{"formula": "In-Ga-Zn oxide (amorphous, 2:3:1 metal atomic ratio)", "case": "In atom (bonded to 6 O; 2.78 Å from the defect) at interstitial H (charge -1; as H on metal; nearest metals Zn at 1.7 Å, Zn at 2.0 Å, In at 2.4 Å, In at 2.8 Å and Ga at 3.6 Å)", "xc": "r2SCAN", "remark": "such values missed their lab check, which had only other elements; a learned potential made the glass; usually not the lowest form at this charge; includes a lasting rearrangement of the glass", "¹¹⁵In NMR quadrupolar coupling parameter C_Q [MHz]": 254, "quadrupole asymmetry parameter η": 0.57}
{"formula": "amorphous indium zinc oxide with an atomic In:Zn ratio of 5:1", "case": "In atom (bonded to 5 O; 2.44 Å from the defect) at an O vacancy (charge 0; the missing O was bonded to 4 In; nearest metals In at 1.9 Å, In at 1.9 Å, In at 2.3 Å, In at 2.4 Å and In at 3.8 Å)", "xc": "r2SCAN", "remark": "such values missed their lab check, which had only other elements; a learned potential made the glass; it may ionize in a larger cell; the sign means little, as η is near 1", "¹¹⁵In NMR quadrupolar coupling parameter C_Q [MHz]": 325, "quadrupole asymmetry parameter η": 0.93}
{"formula": "amorphous In-Ga-Zn oxide (In:Ga:Zn = 3:1:1)", "case": "In atom (bonded to 6 O; 2.80 Å from the defect) at an O vacancy with one H 2.8 Å away (charge -1; as H on metal; the missing O was bonded to 3 In and 1 Ga; the metals nearest to the vacant site are Ga at 1.4 Å, In at 2.0 Å, In at 2.5 Å, In at 3.6 Å and Ga at 3.9 Å)", "xc": "LAK on r2SCAN geometries", "remark": "such values missed their lab check, which had only other elements; a learned potential made the glass; metals trap two of the electrons, and in HSE06 such forms are almost never as stable as charge +1", "¹¹⁵In NMR quadrupolar coupling parameter C_Q [MHz]": 153}
{"formula": "In-Ga-Zn oxide (amorphous, 5:1:3 metal atomic ratio)", "case": "In atom (bonded to 5 O; 3.89 Å from the defect) at an O vacancy with one H 2.5 Å away (charge -1; as H on metal; the missing O was bonded to 3 In and 1 Zn; the metals nearest to the vacant site are In at 1.6 Å, In at 1.8 Å, Zn at 2.7 Å, In at 2.7 Å and In at 3.3 Å)", "xc": "HSE06 on r2SCAN geometries", "remark": "such values missed their lab check, which had only other elements; a learned potential made the glass; metals trap two of the electrons, and in HSE06 such forms are almost never as stable as charge +1", "¹¹⁵In NMR quadrupolar coupling parameter C_Q [MHz]": -138}
{"formula": "amorphous In-Zn oxide (In:Zn = 1:1)", "case": "In atom (bonded to 5 O; 2.58 Å from the defect) at interstitial H (charge +1; as a hydroxyl; nearest metals In at 2.6 Å, In at 2.7 Å, In at 2.7 Å, In at 2.8 Å and In at 2.9 Å)", "xc": "HSE06 on r2SCAN geometries", "remark": "such values missed their lab check, which had only other elements; a learned potential made the glass", "¹¹⁵In NMR quadrupolar coupling parameter C_Q [MHz]": -125}
{"formula": "amorphous In-Zn oxide (In:Zn = 2:1)", "case": "In atom (bonded to 5 O at 2.10 to 2.17 Å), defect-free, quenched sample 5", "xc": "LAK on r2SCAN geometries", "remark": "such values missed their lab check, which had only other elements; a learned potential made the glass; the sign means little, as η is near 1", "¹¹⁵In NMR quadrupolar coupling parameter C_Q [MHz]": 208}
{"formula": "amorphous In-Ga oxide (In:Ga = 3:1)", "case": "In atom (bonded to 6 O; 3.92 Å from the defect) at an O vacancy holding one H (charge +1; as H on metal; the missing O was bonded to 3 In and 1 Ga; nearest metals In at 2.0 Å, In at 2.1 Å, Ga at 2.1 Å, In at 2.7 Å and Ga at 3.7 Å)", "xc": "r2SCAN", "remark": "such values missed their lab check, which had only other elements; a learned potential made the glass; the sign means little, as η is near 1", "¹¹⁵In NMR quadrupolar coupling parameter C_Q [MHz]": -175, "quadrupole asymmetry parameter η": 0.95}
{"formula": "amorphous indium zinc oxide with an atomic In:Zn ratio of 1:3", "case": "In atom (bonded to 5 O; 3.21 Å from the defect) at an O vacancy with one H 2.4 Å away (charge -1; as H on metal; the missing O was bonded to 1 In and 3 Zn; the metals nearest to the vacant site are In at 1.7 Å, Zn at 1.8 Å, Zn at 2.0 Å, Zn at 2.3 Å and In at 3.3 Å)", "xc": "r2SCAN", "remark": "such values missed their lab check, which had only other elements; a learned potential made the glass; it may ionize in a larger cell; metals trap two of the electrons, and in HSE06 such forms are almost never as stable as charge +1", "¹¹⁵In NMR quadrupolar coupling parameter C_Q [MHz]": 106, "quadrupole asymmetry parameter η": 0.71}
{"formula": "amorphous In-Ga-Zn oxide (In:Ga:Zn = 4:1:1)", "case": "In atom (bonded to 6 O at 2.08 to 2.61 Å), defect-free, quenched sample 7", "xc": "r2SCAN with semicore states", "remark": "such values missed their lab check, which had only other elements; a learned potential made the glass", "¹¹⁵In NMR quadrupolar coupling parameter C_Q [MHz]": 288}
{"formula": "In-Ga-Zn oxide (amorphous, 3:2:1 metal atomic ratio)", "case": "In atom (bonded to 6 O; 3.15 Å from the defect) at interstitial H (charge +1; as a hydroxyl; nearest metals Ga at 2.4 Å, In at 2.6 Å, Ga at 2.7 Å, Ga at 2.7 Å and In at 3.2 Å)", "xc": "HSE06 on r2SCAN geometries", "remark": "such values missed their lab check, which had only other elements; a learned potential made the glass", "¹¹⁵In NMR quadrupolar coupling parameter C_Q [MHz]": 227}
{"formula": "amorphous indium zinc oxide with an atomic In:Zn ratio of 1:2", "case": "In atom (bonded to 6 O; 3.93 Å from the defect) at an O vacancy holding one H (charge +1; as H on metal; the missing O was bonded to 2 In and 2 Zn; nearest metals Zn at 2.0 Å, In at 2.1 Å, Zn at 2.1 Å, In at 2.5 Å and Zn at 2.9 Å)", "xc": "LAK on r2SCAN geometries", "remark": "such values missed their lab check, which had only other elements; a learned potential made the glass", "¹¹⁵In NMR quadrupolar coupling parameter C_Q [MHz]": 96}
{"formula": "In-Ga-Zn oxide (amorphous, 2:1:3 metal atomic ratio)", "case": "In atom (bonded to 6 O at 2.15 to 2.36 Å), sample 4, generated by quenching, no defect introduced", "xc": "r2SCAN with semicore states", "remark": "such values missed their lab check, which had only other elements; a learned potential made the glass", "¹¹⁵In NMR quadrupolar coupling parameter C_Q [MHz]": 213}
{"formula": "amorphous indium gallium oxide with an atomic In:Ga ratio of 2:1", "case": "In atom (bonded to 4 O; 3.42 Å from the defect) at an O vacancy holding one H (charge +1; as H on metal; the missing O was bonded to 4 In; nearest metals In at 2.1 Å, In at 2.1 Å, In at 2.4 Å, In at 2.5 Å and Ga at 3.4 Å)", "xc": "r2SCAN", "remark": "such values missed their lab check, which had only other elements; a learned potential made the glass", "¹¹⁵In NMR quadrupolar coupling parameter C_Q [MHz]": -155, "quadrupole asymmetry parameter η": 0.50}
{"formula": "In-Ga-Zn oxide (amorphous, 2:1:2 metal atomic ratio)", "case": "In atom (bonded to 4 O at 1.99 to 2.10 Å), sample 6, generated by quenching, no defect introduced", "xc": "r2SCAN with semicore states", "remark": "such values missed their lab check, which had only other elements; a learned potential made the glass; the sign means little, as η is near 1", "¹¹⁵In NMR quadrupolar coupling parameter C_Q [MHz]": 251}
{"formula": "In-Ga-Zn oxide (amorphous, 5:1:6 metal atomic ratio)", "case": "In atom (bonded to 5 O; 3.15 Å from the defect) at interstitial H (charge +1; as a hydroxyl; nearest metals In at 2.6 Å, In at 2.7 Å, In at 2.7 Å, Zn at 2.9 Å and Ga at 2.9 Å)", "xc": "LAK on r2SCAN geometries", "remark": "such values missed their lab check, which had only other elements; a learned potential made the glass; includes a lasting rearrangement of the glass", "¹¹⁵In NMR quadrupolar coupling parameter C_Q [MHz]": 109}
{"formula": "amorphous In2O3 (a-In2O3)", "case": "In atom (bonded to 6 O; 3.85 Å from the defect) at an O vacancy holding one H (charge +1; as H on metal; the missing O was bonded to 4 In; nearest metals In at 1.9 Å, In at 2.2 Å, In at 2.2 Å, In at 2.7 Å and In at 3.4 Å)", "xc": "HSE06 on r2SCAN geometries", "remark": "such values missed their lab check, which had only other elements; a learned potential made the glass", "¹¹⁵In NMR quadrupolar coupling parameter C_Q [MHz]": 189}